| formula | symmetry | functional | B_0 [GPa] |
|---|---|---|---|
| RbIn3S5 | P2/m | r2SCAN+rVV10 | 44 |
| La2IrGe | P21/m | r²SCAN | 71 |
| Ag6AuSb | P4/mmm | r²SCAN | 99 |
| Sr2Pd3CuAs4 | P-4m2 | r²SCAN | 92 |
| C4H14N2O6P2Zn2 | P21/c | r2SCAN+rVV10 | 24 |
| Ta4InSiC2 | P-6m2 | r²SCAN | 206 |
| SrYAgTe3 | Cmcm | r2SCAN+rVV10 | 42 |
| CaHfRh4Si4 | P4/mmm | r²SCAN | 166 |